DFT results

compound & symmetry & method & remark & result \\
\hline
SnS/SnSb₂Te₄ vdW heterojunction & - & r²SCAN+rVV10 with HSE06 band edges & this method failed a lab check: barrier for holes & hole barrier from the lower sheet into the upper 0.132 eV \\
cubic VH₂(110)/tetragonal GeO₂(110) & - & r²SCAN+rVV10 & - & shortest distance across 1.94 Å; interface dipole -2.42 eV \\
tetragonal Sr₃SiO₅(101)/hexagonal CdSe(101̄0) interface & - & r²SCAN+rVV10 with HSE06 band edges & - & valence offset (film less substrate) -1.24 eV; conduction offset (film less substrate) 2.92 eV \\
monoclinic TaSe₃(001)/cubic YZn(110) & - & r²SCAN+rVV10 & - & work of separation 1.96 J/m²; shortest distance across 2.56 Å; contact potential 1.95 eV \\
InSb–InAlSb (In fraction 0.9375) heterointerface, coherently strained to (001)-oriented In₀.₉₃₇₅Al₀.₀₆₂₅Sb & - & HSE06 with spin–orbit coupling & - & electron barrier from the first layer into the second 0.0629 eV; hole barrier from the first layer into the second 0.0415 eV; calculated first layer's gap 0.0889 eV; calculated second layer's gap 0.193 eV \\
α-Zn₂SiO₄(123̄1̄)/rhombohedral SnSb₂Te₄(0001) interface, fit 2 & - & r²SCAN+rVV10 with HSE06 band edges & - & valence offset (film less substrate) -2.60 eV; conduction offset (film less substrate) 2.03 eV \\
hexagonal Si₃N₄(101̄0)/monoclinic Ba₂Bi₂O₅(100) & - & r²SCAN+rVV10 & - & work of separation 1.85 J/m²; shortest distance across 1.60 Å; interface dipole 2.56 eV \\
Pnma GdAlO3(110) on P63/mmc InSe(0001) & - & r²SCAN+rVV10 & - & work of separation 0.340 J/m²; shortest distance across 3.00 Å; interface dipole 0.0668 eV \\
orthorhombic Ca₃VN₃(010)/layered hexagonal MgMoN₂(0001) & - & r²SCAN+rVV10 & - & work of separation 1.34 J/m²; shortest distance across 2.17 Å; interface dipole -1.63 eV \\
rhombohedral RbLaSe₂(0001)/trigonal SrMg₂As₂(0001) interface & - & r²SCAN+rVV10 with HSE06 band edges & - & valence offset (film less substrate) -0.967 eV; conduction offset (film less substrate) 0.0451 eV \\
cubic AuZn(100)/hexagonal WC(101̄0) & - & r²SCAN+rVV10 & - & work of separation 2.82 J/m²; shortest distance across 2.03 Å; contact potential -1.10 eV \\
ZnBe₂Se₃ (zinc beryllium selenide) & Cc & r²SCAN+rVV10 & - & work of adhesion to Ag(001) by r2SCAN+rVV10 0.74 J/m² \\
bilayer Sr3Fe2O5Br2 & - & r²SCAN+rVV10 & - & work of separation 0.320 J/m²; shear stiffness 31.8 GPa/nm; gap between the layers' outermost nuclei 2.57 Å \\
cubic RbF(100)/cubic GaSb(100) interface & - & r²SCAN+rVV10 with HSE06 band edges & - & valence offset (film less substrate) -5.94 eV; conduction offset (film less substrate) 1.19 eV \\
orthorhombic AlInN₂(010) [wurtzite (10-10)] covered by TaN(101̄0) (P6̄m2) & - & r²SCAN+rVV10 with HSE06 band edges & this method failed a lab check: a barrier's change between two metals on one substrate & electron barrier -0.0635 eV; hole barrier 2.58 eV \\
P63/mmc Mg(10-10) on 4H SiC(10-10), fit 3 & - & r²SCAN+rVV10 with HSE06 band edges & this method failed a lab check: a barrier's change between two metals on one substrate & electron barrier 1.43 eV; hole barrier 1.71 eV \\